Simulation summary

PET-OMat-S (machine-learned potential) run on In₃PAsSb (space group Cm, #8) (remark: without LO-TO splitting) finished: highest Γ-point phonon frequency = 287 1/cm